{"formula": "AlOF in the amorphous phase", "case": "top Al atom (originally bonded to 4 F and 2 O) carrying 3 I (the surface has 3 F fewer), in a rebuilt form of the surface, 1.39 nm² cell", "xc": "r2SCAN+rVV10", "remark": "a state may be metastable; one site of one small amorphous model", "Bader atomic charge of Al [e]": 2.48, "total Bader charge on the ligands [e]": -2.19, "Δz(Al), outward positive [angstrom]": -0.07, "smallest bond length linking the aluminum atom to the surface [angstrom]": 1.79, "number of surface bonds retained by the Al atom": 3}
{"formula": "amorphous AlF3", "case": "top Al atom (originally bonded to 5 F), 1.39 nm² cell", "xc": "r2SCAN+rVV10", "remark": "one site of one small amorphous model", "Bader atomic charge of Al [e]": 2.64, "smallest bond length linking the aluminum atom to the surface [angstrom]": 1.80}
{"formula": "non-crystalline Al₂O₃ with 7.2 F atoms per square nanometre", "case": "top Al atom (originally bonded to 2 O and 2 F) carrying 1 acac (the surface has 1 F fewer), 1.11 nm² cell", "xc": "r2SCAN+rVV10", "remark": "one patch of a glass that a learned potential made; the surface is metastable, as it has a lower form", "Bader atomic charge of Al [e]": 2.60, "total Bader charge on the ligands [e]": -0.85, "Δz(Al), outward positive [angstrom]": -0.04, "smallest bond length linking the aluminum atom to the surface [angstrom]": 1.74, "number of surface bonds retained by the Al atom": 3}